Calculated properties

Calculations on InSc4N5 in I4/m (-1.5% biaxial strain in the (001) plane) with optB88-vdW yield a theoretical band gap of 1.0 eV.